First-principles data

When orthorhombic zinc germanium nitride [Pna2<sub>1</sub>] is calculated with DFT-HSE06, the maximum directional lattice thermal conductivity κ<sub>lat</sub> at room temperature with the HSE06 hybrid functional is 66.43 W m⁻¹ K⁻¹.

When V<sub>2</sub>ZrCaO<sub>8</sub> [I-4m2] is calculated with DFT-HSE06, the maximum directional lattice thermal conductivity κ<sub>lat</sub> at room temperature with the HSE06 hybrid functional is 6.45 W m⁻¹ K⁻¹.

We ran DFT-HSE06 on α-strontium metasilicate and found that its maximum directional lattice thermal conductivity κ<sub>lat</sub> at room temperature with the HSE06 hybrid functional is 2.89 W m⁻¹ K⁻¹.

We ran DFT-HSE06 on defect chalcopyrite ZnGa2Te4 [I-4] and found that its maximum directional lattice thermal conductivity κ<sub>lat</sub> at room temperature with the HSE06 hybrid functional is 5.99 W m⁻¹ K⁻¹.

We ran DFT-HSE06 on Al<sub>2</sub>MgGeN<sub>4</sub> [Pmn2<sub>1</sub>] (temperature: 300) and found that its maximum directional lattice thermal conductivity κ<sub>lat</sub> at room temperature with the HSE06 hybrid functional is 92.19 W m⁻¹ K⁻¹, its average lattice thermal conductivity without isotope scattering at room temperature from the Boltzmann transport equation using HSE06 is 97.55 W m⁻¹ K⁻¹, its four-phonon scattering fraction for heat-carrying phonons at room temperature (BTE, HSE06) is 1.6 %, its thermal-conductivity-weighted median phonon mean free path at room temperature from HSE06 BTE calculations is 358.0 nm, its lattice contribution to the a-axis thermal conductivity at room temperature (HSE06 + BTE) is 92.19 W m⁻¹ K⁻¹ and its HSE06 phonon thermal conductivity in the b direction at room temperature from Boltzmann transport theory is 84.43 W m⁻¹ K⁻¹.